With PBE, we obtain for a freestanding sheet of BN an EA of 1.15 eV.
Calculations on a sheet of ScBiSb2Se2Te4 with HSE06 (remark: doubtful) yield an EA of 4.47 eV.
With LDA, we obtain for a freestanding sheet of GeSnS2Se2 an EA of 5.71 eV.
Calculations on a freestanding sheet of SnS2 (+0.75% biaxial strain in its plane) with PBE0@PBE yield an EA of 4.52 eV.
With LAK, we obtain for a freestanding sheet of GeSSe (remark: doubtful) an EA of 5.82 eV.
Calculations on a freestanding sheet of W2Se3S with PBEsol (remark: doubtful) yield an EA of 3.43 eV.
Calculations on a freestanding sheet of Si3H (-2% biaxial strain in its plane) with r²SCAN yield an EA of 3.51 eV.
With PW91, we obtain for a freestanding sheet of InCl3 an EA of 4.50 eV.
Calculations on a sheet of Pb2SeTe with MS2 yield an EA of 3.50 eV.
Calculations on a sheet of TiPt2Se3S3 (on the lattice of SnPt2Se3S3) with HSEsol (remark: doubtful) yield an EA of 5.14 eV.
With BLYP, we obtain for a freestanding sheet of InSb3Te6 (remark: doubtful) an EA of 4.39 eV.
Calculations on a sheet of WMoSe4 with revTPSS yield an EA of 3.70 eV.
With revPBE, we obtain for a sheet of BiSbTe3 an EA of 4.28 eV.
Calculations on a sheet of Sn4S5Se3 (-1% uniaxial strain in its plane, at right angles to a shortest lattice vector) with HSEsol (remark: doubtful) yield an EA of 4.93 eV.
With PBE, we obtain for a sheet of CaH4HgO4 an EA of 2.52 eV.
With HSE06@PBE, we obtain for a freestanding sheet of Bi2Te2O (remark: doubtful) an EA of 3.76 eV.